Calculated properties

H at the Ir/β-Si3N4 coincidence phase boundary, (111) plane of Ir against (0001) plane of β-Si3N4, most stable site, one solute atom per 1.60 nm², matched at 25:3 surface cells, rotated by 30°, Si3N4 strained by 3.2% and 3.2% by DFT (r2SCAN) (remark: an idealized interface, with no sites tried inside the Si3N4) → Voronoi volume of the H solute 13.4 Å^3